hafnon (hafnium silicate), substitutional Ti impurity at the Hf site neighboring a substitutional P impurity at the Si site, charge 0, spin 1/2, about C2v symmetry, nucleus: O with 1 P at 1.52 Å, 1 Hf at 2.16 Å and 1 Ti at 2.62 Å, 2.62 Å from the atom with the most spin, mean of 2 alike by DFT-HSE06 => p-projected spin magnetization within the atom's PAW sphere 0.004 electrons
low quartz (silica), substitutional S impurity at the O site neighboring a substitutional Mg impurity at the Si site, charge +1, spin 1/2, about C1 symmetry, nucleus: O with 2 Si at 1.62 Å, 2.95 Å from the atom with the most spin by DFT-HSE06 (remark: this charge is never the stable one) => p-projected spin magnetization within the atom's PAW sphere 0.011 electrons
ferroelectric orthorhombic hafnium oxide, substitutional N impurity at the O site neighboring a substitutional Al impurity at the Hf site, charge -1, spin 1/2, on the O site with 3 Hf at a mean 2.10 Å, about C1 symmetry, nucleus: O with 3 Hf at 2.02 to 2.16 Å, 2.69 Å from the atom with the most spin by DFT-HSE06 (remark: the electron may be partly the host's own) => p-projected spin magnetization within the atom's PAW sphere 0.034 electrons
monoclinic ZrO2 [P21/c], Au on Zr's site, charge +2, spin 1/2, about C1 symmetry, nucleus: O with 1 Au at 2.07 Å and 3 Zr at 2.25 to 2.61 Å, 2.56 Å from the atom with the most spin by DFT-HSE06 => p-projected spin magnetization within the atom's PAW sphere 0.051 electrons
theta-Al2O3 [C2/m], F on O's site next to F on O's site, charge +1, spin 1/2, on the O site with 3 Al at a mean 1.83 Å and the O site with 3 Al at a mean 1.79 Å, about C1 symmetry, nucleus: O with 4 Al at 1.76 to 1.98 Å, 1.76 Å from the atom with the most spin by DFT-HSE06 (remark: this charge is never the stable one) => p-projected spin magnetization within the atom's PAW sphere 0.028 electrons
wurtzite AlN [P63mc], Hf on Al's site next to Y on Al's site, charge -1, spin 1, about Cs symmetry, nucleus: N with 3 Al at 1.86 to 1.88 Å, 1 Hf at 2.12 Å and 1 Y at 2.97 Å, 2.12 Å from the atom with the most spin by DFT-HSE06 => p-projected spin magnetization within the atom's PAW sphere 0.024 electrons